Simulation summary

wet-etch step in which aqueous F⁻ together with NH4⁺ breaks the Ge-Si bond of Ge(SiH3)3-SiH3 (cluster model for SiGe), 3 further explicit waters, etchant at 1 mol/L, its parts already together, direct path with no adduct
functional: ωB97M-V/SMD//B3LYP-D4
remark: this method missed its lab check; a lower path may exist; ωB97M-V's barriers for Ge and SiGe are far above those from measured etch rates
gas-phase ΔEel part of the activation Gibbs energy at 25 °C: 113.8 kJ mol⁻¹
continuum solvation term of the activation Gibbs energy ΔG‡ at 25 °C: 40.3 kJ mol⁻¹
contribution of the zero-point energy change to the free energy of activation at 25 °C: -13.0 kJ mol⁻¹
thermal enthalpy term in the activation free energy at 25 °C: 3.8 kJ mol⁻¹
−TΔS‡ at 25 °C: 46.5 kJ mol⁻¹

gaseous InMe(OEt), name: ethoxo(methyl)indium
functional: binary-encounter-Bethe (BEB) theory on G0W0 levels//ωB97X-D3(BJ)
remark: not checked against measurements
electron collisional ionisation rate coefficient in a Maxwellian plasma with kT_e = 2 eV: 6.5e-16 m³/s
electron collisional ionisation rate coefficient in a Maxwellian plasma with kT_e = 3 eV: 4.2e-15 m³/s
electron collisional ionisation rate coefficient in a Maxwellian plasma with kT_e = 5 eV: 2.4e-14 m³/s
electron collisional ionisation rate coefficient in a Maxwellian plasma with kT_e = 10 eV: 1.1e-13 m³/s